{"formula": "first transition state for Al-N bond cleavage by HF with H3O⁺ in the AlN cluster model Al(OH)2(H2O)-NHAl(OH)2(H2O) in water", "case": "3 further explicit waters, etchant at 1 mol/L, its parts already together, a path on which the metal first binds the new group; at this point: Al-F forms", "xc": "B3LYP-D4/C-PCM", "length of the Al–N bond to the leaving group [angstrom]": 1.915, "magnitude of the imaginary vibrational frequency [cm^-1]": 120, "interatomic distance r(Al-F) for the developing bond [angstrom]": 2.518, "bond angle between the attacking and departing groups [deg]": 78}
{"formula": "complex of Al(N(CH3)2)2(PH2) with HN(CH3)2 formed in the gas-phase protolysis of Al(N(CH3)2)3 by PH3", "case": "in the singlet electronic state", "xc": "ωB97X-D3(BJ)", "Al–N distance (bond broken in the reaction) [angstrom]": 2.05, "Al-N Mayer bond order (bond broken by the reaction)": 0.54, "H–P distance (bond broken in the reaction) [angstrom]": 3.24, "H-P Mayer bond order (bond broken by the reaction)": 0.00, "d(Al–P) for the bond formed by the reaction [angstrom]": 2.35, "Al-P Mayer bond order (bond formed by the reaction)": 1.07}